[MACE-MPA-0 (machine-learned potential)] Sn₃Si₇ (space group No. 119), same cell size and shape as Ge₃Si₇: lowest zone-centre optic mode frequency (negative when imaginary) = 18.86 cm-1